| formula | symmetry | theory | mean atomic volume [Å^3/atom] |
|---|---|---|---|
| C3HfTi2 | I4/mmm | PBEsol | 10.7 |